Calculated properties

Crystal; Case; Method; Remark; Result
reaction Rh(EtCp)(cod)* → Rh(cyclo[CCH2CH2CHCHCH2CH2CH])(EtCp)* + H* on Rh(211) precovered with 7.3 CO per nm²; 1.78 nm² cell, cod: 1,5-cyclooctadiene; RPBE//rev-vdW-DF2; the reactant is unbound in this method, so this means little; activation barrier from the adsorbed reactant 0.22 eV
surface reaction CH3CH2I_ads → CH3CHI_ads + H_ads on Mo(110) with 1.8 × 10¹⁴ cm⁻² of preadsorbed CH2CHCHCH2; 1.12 nm² cell; RPBE//rev-vdW-DF2; "the layer has a lower arrangement that the search missed; only an estimate, as no saddle converged; a reactant or product has no intact minimum; further bonds break past the saddle"; activation barrier from the adsorbed reactant 0.55 eV
the reaction OCFO* → CFO* + O* on Ir(100); -; optB88-vdW//rev-vdW-DF2; the same calculation in rev-vdW-DF2 missed its lab check; activation barrier from the adsorbed reactant 0.71 eV
reaction HI* → H* + I* on Ru(0001) precovered with 1.9 (Cp) per nm²; 1.59 nm² cell; rev-vdW-DF2; this method missed its lab check on clean surfaces' barriers; "activation barrier from the adsorbed reactant 0.21 eV; reverse activation barrier from the separately adsorbed products 2.50 eV"